DFT results

| formula | symmetry | system | method | remark | result |
|---|---|---|---|---|---|
| Sc2ZrN3 | Immm | -1.5% uniaxial strain along [010] | HSE12s | - | lowest optical phonon at the zone centre (negative if imaginary) 223.2 cm⁻¹ |
| Al3CeCu | Fmm2 | - | HISS | doubtful | volume 19.2 Å³/atom |